Computed values

Within DFT-r2SCAN, La2Ir4InSn3 in #115 is found to have a 5p-projected local density of states at the Fermi level per eV per tin atom of 0.44.
Within DFT-r2SCAN, Rb2TeOF4 in #63 is found to have a mean Bader charge on rubidium atoms of 0.91 e, a mean Bader charge on tellurium atoms of 2.53 e, a mean Bader charge on oxygen atoms of -1.21 e and a mean Bader charge on fluorine atoms of -0.79 e.